InTlNSb (P3m1, No. 156) by PET-OMat-S (machine-learned potential) (remark: without LO-TO splitting) => highest zone-center phonon frequency 472 cm⁻¹